* stannite-type Cu2CdSnTe4: N12 theoretical widest band gap in the vicinity of the Fermi level 0.493 eV, theoretical energy separation between the highest filled and lowest empty states 0.000 eV